Crystal & Space group & System & Functional & Calculated band gap [eV] & lab value \\
\hline
monoclinic Ga₂AlAs₃ & #9 & - & HSE06@PBE & 1.7 & - \\
gray antimony (Sb) & - & uniaxial [11̄00] strain of -2.25%, laterally clamped & DFT-PBE & 0.0 & unstrained Sb (amorphous): band gap 0.1 eV \\